Simulation summary

With r²SCAN, we obtain for Ti2TaSi2(001) (space group P4/mbm) (remark: on the Ti side of (001), with the saddle 0.91 eV below the gas) a r²SCAN barrier height E_b for dissociative chemisorption of gaseous H2O of 0.00 eV.

With r²SCAN, we obtain for CaHf7O15 (space group P1) a theoretical density of 9.46 g/cm3, an energy relative to the most stable decomposition products of 58 meV per atom and a cohesion energy of 7.59 eV/atom.

With r²SCAN, we obtain for Ti3Sn(001) (space group Cmcm) a surface energy per unit area of 1.63 J m-2.

With r²SCAN, we obtain for TiNb3Sn2C2 (space group P3m1) a ΔE_f of -0.56 eV/atom.